Simulation summary

| formula | symmetry | case | method | remark | result |
|---|---|---|---|---|---|
| Fe2P2O7 | C2/m | - | r²SCANh | - | net magnetic moment μ 0.73 μB per atom |
| MgZrIn6 | P4/mmm | - | DFT-PBEsol | - | ρ(300 K) 23.2 μΩ cm |
| tetragonal Al5 Y4 Zr1 | No. 123 | - | DFT-PBEsol | - | calculated band gap 0.00 eV |
| MgHgSn2P4 | I-4 | - | DFT-PBEsol | without LO-TO splitting | highest-frequency Γ mode without LO–TO splitting 362 1/cm |
| trigonal Al1 Ga2 N4 Sc1 | No. 156 | ε_biax = -4.5% in the (0001) plane, all other strains zero | DD-RSH-CAM | - | calculated minimum direct band gap 4.675 eV |
| tetragonal Ca2 N1 Ni1 Pt1 | No. 123 | - | DFT-r2SCAN | - | bulk modulus 95 GPa |
| tetragonal Al1 Ge2 Sb1 | No. 122 | - | DFT-HSE06 | - | calculated band gap 0.79 eV |
| Te3SeO8 | Ama2 | - | r²SCAN+D4 | doubtful | average electron effective mass 1.26 m_0 |
| trigonal Ag2 Se2 Sr1 | No. 164 | - | optB88-vdW | - | ΔE_f -0.91 eV per atom |
| orthorhombic Sc1 Y2 | No. 63 | in the unit cell of La2Sc | rev-vdW-DF2 | - | N(E) within ~0.4 eV of E_F 1.899 states/eV per atom |
| tetragonal Ag1 Cd2 Ga1 Te4 | No. 121 | - | DFT-r2SCAN | without LO-TO splitting | highest-frequency Γ mode without LO–TO splitting 194 1/cm |
| InScAl3N5 | R3m | -2.4% uniaxial strain along [0001] | r²SCAN+D3(BJ)+SOC | - | calculated band gap 2.19 eV |